DFT results

B2Mo2Rh (110) surface (No. 58) by BEEF-vdW, on RPBE's structures → BEEF-vdW-computed energy of adsorption for CO -1.79 eV
Si6Ta3V7 (010) surface (No. 8), slab: large by BEEF-vdW, on RPBE's structures → BEEF-vdW-computed energy of adsorption for CO -2.27 eV
bcc V (110) surface, slab: large by BEEF-vdW, on RPBE's structures → BEEF-vdW-computed energy of adsorption for CO -2.42 eV
Ag8Al4Th (110) surface (No. 139) by BEEF-vdW, on RPBE's structures → BEEF-vdW-computed energy of adsorption for CO -0.65 eV
C6Ta5Zr (10-1) surface (No. 12) by BEEF-vdW, on RPBE's structures → BEEF-vdW-computed energy of adsorption for CO -0.78 eV
B2IrMo2 (221) surface (No. 58) by BEEF-vdW, on RPBE's structures → BEEF-vdW-computed energy of adsorption for CO -1.68 eV
GePt5 (023) surface (No. 12) by BEEF-vdW, on RPBE's structures → BEEF-vdW-computed energy of adsorption for CO -1.53 eV
BN3Zr4 (100) surface (No. 221) by BEEF-vdW, on RPBE's structures → BEEF-vdW-computed energy of adsorption for CO -1.34 eV